Computed values

amorphous HfO2 with 6.7 OH per nm², tris(methylcyclopentadienyl)yttrium adsorbed on a full inhibitor layer of butanethiol (bound by BuSH + OH* → C4H9S* + H2O; 3.3 per nm²), 1.19 nm² cell, gas at 10 Pa by transition-state theory on r2SCAN+rVV10 (remark: not checked against measurements; crowded by its periodic images; one patch of a glass that a learned potential made; with estimated vibrations) -> common logarithm of the fraction of sites occupied by the intact molecule at equilibrium at 250 °C, disregarding reactions -6.3